Computed values

[r2SCAN] Si (Fd-3m), interstitial Ga at the Frank partial of interstitial type, Burgers vector 1/3⟨111⟩, line along ⟨110⟩, fault plane (111), core structure: 5/7 ring, with every atom fourfold, one defect per 15.4 Å of line: shortest interatomic distance to Ga at the core in charge state +1 = 2.31 angstrom, Löwdin Q(Ga), core site, charge state +1 = 0.10 e, separation between the most favourable binding site and the centre of the dislocation core in charge state +1 = 2.2 angstrom, Voronoi excess volume, before segregation, of its most favourable core site at charge +1 = 2.4 %